DFT results

Formula & Space group & Case & Method & Remark & Result \\
\hline
β-Si3N4 & P63/m & Ge on Si's site, charge 0, atom: N with 2 Si at 1.72 Å and 1 Ge at 1.82 Å, 1.8 Å from the defect & HSE06 ΔSCF on r2SCAN geometries & such values missed their lab check & N 1s binding energy shift with respect to the corresponding site in the pristine bulk -0.01 eV; N 1s binding energy minus its site-averaged value in the defect-free lattice 0.09 eV \\
hydroxylated α-cristobalite SiO$_2$(101) (single silanols, 4.9 OH/nm²) & - & N atom (in C10H24N3W; bonded to 2 C and W) of the adsorbed product of the step O-H* + W(NtBu)2(NMe2)2 → O-W(NtBu)2(NMe2)* + HNMe2, adsorbed at an areal density of 0.61/nm² & PBEsol ΔSCF on r2SCAN+rVV10 geometries & not checked against measurements; the product may have lower forms & core-level N 1s binding-energy shift (relative to N bonded to 2 C and W in gaseous W(NtBu)2(NMe2)2) 0.75 eV \\
SiO2 on Si3N4 & - & N atom (bonded to 3 Si at 1.70 to 1.79 Å; 3.4 Å from the defect's centre; 3.7 Å into the amorphous Si3N4 from the interface) at a Si dangling bond (backed by two N and one O) (charge 0; spin moment 1 μB; 0.7 Å into the amorphous Si3N4 from the interface) in a stack & PBEsol ΔSCF on HSE06 geometries & atoms' shifts narrowly missed their lab check; one small model of the interface; the mean of any spin-split line & ΔBE(N 1s) vs. the interior mean of defect-free amorphous Si$_3$N$_4$ 0.32 eV \\
Ru(0001), with a full layer of H in fcc hollows & - & N atom (bonded to H, and to 3 Ru of the surface) of intact adsorbed NH, coverage 0.99 per nm² & r2SCAN ΔSCF on r2SCAN+rVV10 geometries & not checked against measurements; at best metastable, as a reacted form is lower; a bond of the surface opens & E$_B$(N 1s) + Φ(adsorbate-free surface) − E$_B$(N 1s of N bonded to 3 H in gas-phase NH$_3$) -3.11 eV; initial-state N 1s binding energy shift (vs. N bound to 3 H in gaseous NH$_3$, work function of the adsorbate-free surface added) 2.38 eV; screening contribution to the N 1s binding energy shift with respect to N bound to 3 H in gaseous NH$_3$, with the work function of the adsorbate-free surface added -5.49 eV \\